Calculated properties

WCu5 in P-62m was studied in EAM (force field), where its elastic modulus C$_{11}$ equals 25.14 GPa, its elastic modulus C$_{12}$ equals 231.7 GPa, its elastic modulus C$_{13}$ equals 28.81 GPa, its elastic modulus C$_{33}$ equals 216.9 GPa and its elastic modulus C$_{44}$ equals -0.27 GPa.
La$_{3}$SnN$_{2}$ in I4/mmm was studied in MACE-MPA-0 (machine-learned potential), where its elastic modulus C$_{11}$ equals 88.77 GPa, its elastic modulus C$_{12}$ equals 98.41 GPa, its elastic modulus C$_{13}$ equals 43.38 GPa, its elastic modulus C$_{33}$ equals 121.2 GPa and its elastic modulus C$_{44}$ equals 19.44 GPa.
BaCaNH in P6$_{3}$mc was studied in r2SCAN meta-GGA (remark: doubtful: the cell is unstable against strain in DFT), where its elastic modulus C$_{11}$ equals 66.66 GPa, its elastic modulus C$_{12}$ equals 71.42 GPa, its elastic modulus C$_{13}$ equals 25.09 GPa, its elastic modulus C$_{33}$ equals 81.33 GPa and its elastic modulus C$_{44}$ equals 28.26 GPa.
SnPo in F-43m was studied in HSE06 hybrid DFT, where its elastic modulus C$_{11}$ equals 23.59 GPa, its elastic modulus C$_{12}$ equals 24.31 GPa and its elastic modulus C$_{44}$ equals -10.45 GPa.
Within r2SCAN meta-GGA, PdS in P6$_{3}$/mmc (remark: doubtful: the cell is unstable against strain in DFT) is found to have an elastic modulus C$_{11}$ of 134.8 GPa, an elastic modulus C$_{12}$ of 151.4 GPa, an elastic modulus C$_{13}$ of 113.6 GPa, an elastic modulus C$_{33}$ of 208.7 GPa and an elastic modulus C$_{44}$ of -3.89 GPa.
PdTi$_{7}$Ge$_{4}$ in P-3m1 was studied in MACE-MPA-0 (machine-learned potential), where its elastic modulus C$_{11}$ equals 210.4 GPa, its elastic modulus C$_{12}$ equals 176.7 GPa, its elastic modulus C$_{13}$ equals 79.87 GPa, its elastic modulus C$_{33}$ equals 264.9 GPa and its elastic modulus C$_{44}$ equals 22.62 GPa.
Within SevenNet-0 (machine-learned potential), BaSrScFeO₆ in No. 216 (remark: not the ground state) is found to have an elastic modulus C$_{11}$ of 41.04 GPa, an elastic modulus C$_{12}$ of 153.6 GPa and an elastic modulus C$_{44}$ of 50.77 GPa.
PAuF$_{6}$ in Fm-3m was studied in SevenNet-l3i5 (machine-learned potential), where its elastic modulus C$_{11}$ equals 25.79 GPa, its elastic modulus C$_{12}$ equals 32.48 GPa and its elastic modulus C$_{44}$ equals 0.66 GPa.
ScSb2 in P4/nmm was studied in MACE-MPA-0 (machine-learned potential), where its elastic modulus C$_{11}$ equals 87.32 GPa, its elastic modulus C$_{12}$ equals 61.83 GPa, its elastic modulus C$_{13}$ equals 27.95 GPa, its elastic modulus C$_{33}$ equals 86.06 GPa, its elastic modulus C$_{44}$ equals -256.1 GPa and its Γ-point frequency of the computational cell's topmost phonon branch equals 197.5 cm⁻¹.
Fe$_{3}$In in Fm-3m was studied in SevenNet-l3i5 (machine-learned potential), where its elastic modulus C$_{11}$ equals 148.3 GPa, its elastic modulus C$_{12}$ equals 150.4 GPa and its elastic modulus C$_{44}$ equals 30.44 GPa.
Within r2SCAN meta-GGA, Ag$_{2}$BrI in P4/mmm (on the lattice of Na2BrI) is found to have an elastic modulus C$_{11}$ of 30.65 GPa, an elastic modulus C$_{12}$ of 10.67 GPa, an elastic modulus C$_{13}$ of 18.80 GPa, an elastic modulus C$_{33}$ of 20.03 GPa and an elastic modulus C$_{44}$ of 9.26 GPa.
KInSe2 in I-42d was studied in DFT (PBEsol) (remark: doubtful: the cell is unstable against strain in DFT), where its elastic modulus C$_{11}$ equals 53.54 GPa, its elastic modulus C$_{12}$ equals 21.36 GPa, its elastic modulus C$_{13}$ equals 15.68 GPa, its elastic modulus C$_{33}$ equals 15.87 GPa and its elastic modulus C$_{44}$ equals 8.49 GPa.
In$_{3}$CuO in P4/mbm was studied in DFT-LDA, where its elastic modulus C$_{11}$ equals 47.19 GPa, its elastic modulus C$_{12}$ equals 104.8 GPa, its elastic modulus C$_{13}$ equals 59.37 GPa, its elastic modulus C$_{33}$ equals 110.4 GPa and its elastic modulus C$_{44}$ equals -15.40 GPa.
Within PET-OMat-S (machine-learned potential), Y$_{2}$Rh$_{4}$In$_{3}$ in P-3m1 is found to have an elastic modulus C$_{11}$ of 178.3 GPa, an elastic modulus C$_{12}$ of 93.90 GPa, an elastic modulus C$_{13}$ of 64.79 GPa, an elastic modulus C$_{33}$ of 176.9 GPa and an elastic modulus C$_{44}$ of -27.20 GPa.
Hf$_{3}$TiO$_{8}$ in I-42m was studied in HISS+SOC (remark: doubtful: the cell is unstable against strain in DFT), where its elastic modulus C$_{11}$ equals 427.8 GPa, its elastic modulus C$_{12}$ equals 214.5 GPa, its elastic modulus C$_{13}$ equals 104.1 GPa, its elastic modulus C$_{33}$ equals 359.4 GPa and its elastic modulus C$_{44}$ equals 14.67 GPa.
CoAu$_{2}$Ni$_{3}$Si$_{6}$ in P4mm was studied in MACE-MPA-0 (machine-learned potential) (remark: doubtful: it relaxed to a cell whose proportions differ from the given one's by over 8%), where its elastic modulus C$_{11}$ equals 165.1 GPa, its elastic modulus C$_{12}$ equals 140.6 GPa, its elastic modulus C$_{13}$ equals 128.0 GPa, its elastic modulus C$_{33}$ equals 147.4 GPa and its elastic modulus C$_{44}$ equals -77.36 GPa.
Within DFT (PBEsol), KCuMnCl$_{6}$ in P312 (remark: doubtful: the cell is unstable against strain in DFT) is found to have an elastic modulus C$_{11}$ of 25.35 GPa, an elastic modulus C$_{12}$ of 42.04 GPa, an elastic modulus C$_{13}$ of 12.01 GPa, an elastic modulus C$_{33}$ of 18.45 GPa and an elastic modulus C$_{44}$ of 4.27 GPa.
TiRhAgSn in F-43m was studied in MACE-MPA-0 (machine-learned potential) (remark: doubtful: the cell is unstable against strain in DFT), where its elastic modulus C$_{11}$ equals 134.9 GPa, its elastic modulus C$_{12}$ equals 150.8 GPa and its elastic modulus C$_{44}$ equals 42.95 GPa.
Pb3Si4C3 in R3m was studied in PET-OMat-S (machine-learned potential), where its elastic modulus C$_{11}$ equals 78.41 GPa, its elastic modulus C$_{12}$ equals 25.95 GPa, its elastic modulus C$_{13}$ equals 1.81 GPa, its elastic modulus C$_{33}$ equals 4.95 GPa and its elastic modulus C$_{44}$ equals -0.67 GPa.
SrTi$_{2}$ZrO$_{6}$ in P4/mmm was studied in SevenNet-0 (machine-learned potential), where its elastic modulus C$_{11}$ equals 284.4 GPa, its elastic modulus C$_{12}$ equals 118.1 GPa, its elastic modulus C$_{13}$ equals 111.7 GPa, its elastic modulus C$_{33}$ equals 330.7 GPa and its elastic modulus C$_{44}$ equals -286.7 GPa.
Within SOGGA, LaAg$_{3}$Sb$_{2}$ in P-3m1 is found to have an elastic modulus C$_{11}$ of 157.6 GPa, an elastic modulus C$_{12}$ of 64.65 GPa, an elastic modulus C$_{13}$ of 49.62 GPa, an elastic modulus C$_{33}$ of 106.1 GPa and an elastic modulus C$_{44}$ of 12.01 GPa.
Within MACE-MPA-0 (machine-learned potential), Pr2S2Te in I4/mmm is found to have an elastic modulus C$_{11}$ of 76.91 GPa, an elastic modulus C$_{12}$ of 27.81 GPa, an elastic modulus C$_{13}$ of 18.74 GPa, an elastic modulus C$_{33}$ of 77.42 GPa and an elastic modulus C$_{44}$ of -20.72 GPa.
Within SevenNet-l3i5 (machine-learned potential), MnFeCoPd in I-4m2 (remark: not the ground state) is found to have an elastic modulus C$_{11}$ of 136.3 GPa, an elastic modulus C$_{12}$ of 153.1 GPa, an elastic modulus C$_{13}$ of 125.0 GPa, an elastic modulus C$_{33}$ of 330.9 GPa and an elastic modulus C$_{44}$ of 9.79 GPa.
ScGa$_{2}$Al$_{2}$ in I4/mmm was studied in DFT (PBEsol), where its elastic modulus C$_{11}$ equals 94.63 GPa, its elastic modulus C$_{12}$ equals 97.70 GPa, its elastic modulus C$_{13}$ equals 57.02 GPa, its elastic modulus C$_{33}$ equals 139.0 GPa and its elastic modulus C$_{44}$ equals -7.17 GPa.
Within MACE-MPA-0 (machine-learned potential), Zr2Pt6B in Fm-3m (remark: doubtful: the cell is unstable against strain in DFT) is found to have an elastic modulus C$_{11}$ of 250.1 GPa, an elastic modulus C$_{12}$ of 165.7 GPa and an elastic modulus C$_{44}$ of -15.73 GPa.
Within WC, Pd$_{2}$NiIn in P4/mmm is found to have an elastic modulus C$_{11}$ of 213.8 GPa, an elastic modulus C$_{12}$ of 139.5 GPa, an elastic modulus C$_{13}$ of 154.5 GPa, an elastic modulus C$_{33}$ of 222.2 GPa, an elastic modulus C$_{44}$ of 88.75 GPa and a ν (Hill average) of 0.345.
AlHf$_{2}$NbO$_{8}$ in I-4m2 was studied in SevenNet-l3i5 (machine-learned potential), where its elastic modulus C$_{11}$ equals 300.0 GPa, its elastic modulus C$_{12}$ equals 128.4 GPa, its elastic modulus C$_{13}$ equals 122.4 GPa, its elastic modulus C$_{33}$ equals 349.2 GPa and its elastic modulus C$_{44}$ equals -32.61 GPa.
Pt$_{4}$CuAl$_{5}$ in P4/mmm was studied in MACE-MPA-0 (machine-learned potential), where its elastic modulus C$_{11}$ equals 135.4 GPa, its elastic modulus C$_{12}$ equals 171.6 GPa, its elastic modulus C$_{13}$ equals 158.2 GPa, its elastic modulus C$_{33}$ equals 275.7 GPa and its elastic modulus C$_{44}$ equals 74.44 GPa.
HfTaF$_{6}$ in Fm-3m was studied in r2SCAN meta-GGA (remark: doubtful: the cell is unstable against strain in DFT), where its elastic modulus C$_{11}$ equals 269.6 GPa, its elastic modulus C$_{12}$ equals 23.01 GPa and its elastic modulus C$_{44}$ equals -20.13 GPa.
PdNbSe in P2$_{1}$3 was studied in MACE-MPA-0 (machine-learned potential), where its elastic modulus C$_{11}$ equals 102.6 GPa, its elastic modulus C$_{12}$ equals 69.91 GPa and its elastic modulus C$_{44}$ equals -4.90 GPa.
Ta$_{3}$Al$_{4}$ in I4/mmm was studied in PET-OMAD-S (machine-learned potential), where its elastic modulus C$_{11}$ equals 119.1 GPa, its elastic modulus C$_{12}$ equals 159.4 GPa, its elastic modulus C$_{13}$ equals 123.6 GPa, its elastic modulus C$_{33}$ equals 200.2 GPa and its elastic modulus C$_{44}$ equals 88.05 GPa.
Within MACE-MPA-0 (machine-learned potential), Ca$_{2}$FeTaO$_{6}$ in P4/mmm is found to have an elastic modulus C$_{11}$ of 327.8 GPa, an elastic modulus C$_{12}$ of 97.19 GPa, an elastic modulus C$_{13}$ of 89.10 GPa, an elastic modulus C$_{33}$ of 270.8 GPa and an elastic modulus C$_{44}$ of -59.48 GPa.